Simulation summary

Nb2Te2Se (C2/m) by LDA → shear modulus μ 54 GPa, Young's modulus of elasticity 134 GPa